Simulation summary

We ran DFT-r2SCAN on triclinic Sr₃P₄O₁₃ (P1̄) and found that its nearest neighbours (P–O) is 1.49 Å and its nearest neighbours (Sr–O) is 2.49 Å.
We ran DFT-r2SCAN on hexagonal sodium calcium gallium phosphide (Na₃Ca₃GaP₄) (P6₃mc) and found that its nearest neighbours (Ga–P) is 2.37 Å, its nearest neighbours (Na–P) is 2.79 Å and its nearest neighbours (Ca–P) is 2.96 Å.
When CrB-type NbB (Cmcm) is calculated with DFT-r2SCAN, the nearest neighbours (B–B) is 1.88 Å and the nearest neighbours (Nb–B) is 2.41 Å.
We ran DFT-r2SCAN on cubic Zn₄OS₃ (P4̄3m) and found that its nearest neighbours (Zn–O) is 2.04 Å and its nearest neighbours (Zn–S) is 2.32 Å.
When CuAu-ordered InCuSe₂ is calculated with r2SCAN+rVV10, the nearest neighbours (Cu–Se) is 2.41 Å and the nearest neighbours (In–Se) is 2.61 Å.
We ran DFT-r2SCAN on tetragonal lithium bismuth palladium oxide (LiBiPd₂O₄) (P4/nmm) and found that its nearest neighbours (Li–O) is 1.94 Å, its nearest neighbours (Pd–O) is 2.02 Å and its nearest neighbours (Bi–O) is 2.23 Å.
When tetragonal plutonium telluride (PuTe₂) (P4/nmm) is calculated with r2SCAN+rVV10, the nearest neighbours (Te–Te) is 3.14 Å and the nearest neighbours (Pu–Te) is 3.24 Å.
We ran r2SCAN+U on SrCaMnTiO6 (P21) and found that its nearest neighbours (Mn–O) is 1.87 Å, its nearest neighbours (Ti–O) is 1.92 Å, its nearest neighbours (Ca–O) is 2.41 Å and its nearest neighbours (Sr–O) is 2.50 Å.
We ran DFT-r2SCAN on monoclinic BaNaBO₃ (C2/m) and found that its nearest neighbours (B–O) is 1.38 Å, its nearest neighbours (Na–O) is 2.36 Å and its nearest neighbours (Ba–O) is 2.76 Å.
When orthorhombic Mg₄Te₃S (Pmm2) is calculated with r2SCAN+rVV10, the nearest neighbours (Mg–S) is 2.47 Å and the nearest neighbours (Mg–Te) is 2.76 Å.
When V2O(PO4) (I41/amd) is calculated with DFT-r2SCAN, the nearest neighbours (P–O) is 1.53 Å and the nearest neighbours (V–O) is 2.05 Å.
We ran r2SCAN+U on tetragonal SnGeVO₆ (P4₂nm) and found that its nearest neighbours (Ge–O) is 1.89 Å, its nearest neighbours (V–O) is 1.92 Å and its nearest neighbours (Sn–O) is 2.03 Å.
When tetragonal silver zinc aluminum oxide (AgZn₂AlO₄) (I4̄2m) is calculated with DFT-r2SCAN, the nearest neighbours (Al–O) is 1.77 Å, the nearest neighbours (Zn–O) is 1.99 Å and the nearest neighbours (Ag–O) is 2.31 Å.
When ZrSi2O6 (C2/c) is calculated with DFT-r2SCAN, the nearest neighbours (Si–O) is 1.61 Å and the nearest neighbours (Zr–O) is 1.97 Å.
We ran DFT-r2SCAN on PbFCl-type ZrOS and found that its nearest neighbours (Zr–O) is 2.19 Å and its nearest neighbours (Zr–S) is 2.76 Å.
We ran r2SCAN+U on monoclinic NiSrSi₂O₆ (C2/c) and found that its nearest neighbours (Si–O) is 1.59 Å, its nearest neighbours (Ni–O) is 2.06 Å and its nearest neighbours (Sr–O) is 2.48 Å.
We ran DFT-r2SCAN on tetragonal sodium lead oxide (Na₆PbO₅) (I4mm) and found that its nearest neighbours (Pb–O) is 2.11 Å and its nearest neighbours (Na–O) is 2.20 Å.
We ran DFT-r2SCAN on Li2BeH4 (P21/c) and found that its nearest neighbours (Be–H) is 1.42 Å and its nearest neighbours (Li–H) is 1.84 Å.
We ran DFT-r2SCAN on tetragonal barium copper arsenide (BaCu₈As₄) (I4/m) and found that its nearest neighbours (Cu–As) is 2.40 Å and its nearest neighbours (Ba–As) is 3.43 Å.
We ran DFT-r2SCAN on CaBi6O4(PO4)4 (P-1) and found that its nearest neighbours (P–O) is 1.54 Å, its nearest neighbours (Bi–O) is 2.11 Å and its nearest neighbours (Ca–O) is 2.39 Å.
When orthorhombic SiAsSe (Pnna) is calculated with r2SCAN+rVV10, the nearest neighbours (Si–Se) is 2.28 Å and the nearest neighbours (Si–As) is 2.38 Å.
When monoclinic HgAg₂GeTeS₃ (Cm) is calculated with r2SCAN+rVV10, the nearest neighbours (Ge–S) is 2.22 Å, the nearest neighbours (Ag–S) is 2.50 Å, the nearest neighbours (Ge–Te) is 2.59 Å and the nearest neighbours (Hg–S) is 2.63 Å.
We ran DFT-r2SCAN on rhombohedral thulium rhenium oxide (Tm₆ReO₁₂) (R3̄) and found that its nearest neighbours (Re–O) is 1.93 Å and its nearest neighbours (Tm–O) is 2.15 Å.
We ran DFT-r2SCAN on orthorhombic IrPSe (Pca2₁) and found that its nearest neighbours (P–Se) is 2.33 Å and its nearest neighbours (Ir–P) is 2.34 Å.